DFT results

Compound  Symmetry  Case  lab value  Method  Remark  Specific surface energy [J m⁻²]
In2BAlN4  I-4  (100) surface, 6.8 Å film  -  revPBE+D3(BJ)  doubtful: it includes the strain energy of another functional's geometry  2.67
ordered W0.5Mo0.5N(11-20) surface  P3m1  8.7 Å film  -  PW91  doubtful: it includes the strain energy of another functional's geometry  1.18
Ga2NAs(100) surface  Pmn21  7.1 Å film  -  PET-OMat-S (machine-learned potential)  -  0.48
rutile GeO2(001) surface  P42/mnm  5.8 Å film  -  LDA  doubtful: it includes the strain energy of another functional's geometry  1.67
AgPS3(110) surface  C2/m  5.7 Å film  -  PBE  -  0.04
Tl2VCS(11-20) surface  P-6m2  6.8 Å film  -  PW91  doubtful: it includes the strain energy of another functional's geometry  0.14
ordered Mg0.25Zn0.75S(11-20) surface  P3m1  7.7 Å film  -  PET-MAD-S 1.6 (machine-learned potential)  -  0.51
SrCaPCl(110) surface  P4/mmm  12.1 Å film  -  rSCAN  doubtful: it includes the strain energy of another functional's geometry  0.33
ordered Hf0.5Zr0.5C(110) surface  P4/mmm  7.0 Å film  -  PBE  -  1.70
CdHgZnS3(010) surface  Cm  8.1 Å film  -  PET-OMat-S (machine-learned potential)  -  0.27
NbP(110) surface  I41md  8.2 Å film  -  PET-OMat-S (machine-learned potential)  -  2.15
β-Mg2Si(110) surface  -  6.7 Å film  -  r2SCAN  -  0.98
LuYNi2In  Amm2  (010) surface, 5.7 Å film  -  PBEsol  -  1.53
B20-type RhGe(001) surface  -  4.8 Å film  -  r2SCAN  -  1.18
Co3Pd2(110) surface  I4/mmm  7.4 Å film  -  MACE-MPA-0 (machine-learned potential)  -  1.79
ordered AlSe0.5S0.5(100) surface  Pmn21  5.6 Å film  -  r2SCAN  doubtful: it includes the strain energy of another functional's geometry  0.71
GaAlPSb(11-20) surface  R3m  6.2 Å film  -  PBE  doubtful: it includes the strain energy of another functional's geometry  0.56
FeCu3(110) surface  P4/mmm  5.4 Å film  -  PBE  -  1.65
Au(110) surface  Im-3m  9.2 Å film  Au (Fm-3m): mean surface energy 1.41 J/m² (near melting point)  MACE-MPA-0 (machine-learned potential)  -  0.73
TiGe(0001) surface  P63/mmc  7.6 Å film  -  PBEsol  doubtful: it includes the strain energy of another functional's geometry  1.36
LuNi2B2C(100) surface  I4/mmm  3.4 Å film  -  r2SCAN  doubtful: it includes the strain energy of another functional's geometry  2.41
sapphire (Al2O3)  -  (0001) surface, 6.6 Å film  Al2O3 (R-3c): mean surface energy 1 J/m² (from equilibrium with liquid nickel, sessile drop)  MACE-MPA-0 (machine-learned potential)  -  1.45
α-Ti(11-20) surface  P63/mmc  8.7 Å film  Ti (P63/mmc): mean surface energy 1.7 J/m²  spline MEAM (force field)  -  1.68
hexagonal ZnSe(10-10) surface  -  14.0 Å film  ZnSe (F-43m): surface energy 0.6 J/m² ((110) face, fracture energy, fracture experiments)  PBEsol+D3(BJ)  doubtful: it includes the strain energy of another functional's geometry  0.68
ordered Cd0.5Zn0.5Te(100) surface  Pmn21  6.8 Å film  -  BLYP+D3(BJ)  doubtful: it includes the strain energy of another functional's geometry  0.53
W3Re(010) surface  Immm  4.4 Å film  -  PBEsol  -  3.22
Pb2SSe  R-3m  (10-10) surface, 3.7 Å film  -  PBEsol  -  0.49
Hf3C2N(001) surface  I4/mmm  20.6 Å film  -  PBEsol  -  2.04
TaVP2(010) surface  Imm2  8.2 Å film  -  PBE  -  2.68
CuPt-ordered GaAs0.5Sb0.5(11-20) surface  R3m  6.4 Å film  -  PBE  -  0.49
HfTi2N3  I4/mmm  (110) surface, 4.3 Å film  -  WC  doubtful: it includes the strain energy of another functional's geometry  1.69
zinc-blende GaAs  F-43m  (110) surface, 8.0 Å film  surface energy 0.73 J/m² (single crystal, (110) face, indentation bend fracture)  PBEsol  -  0.68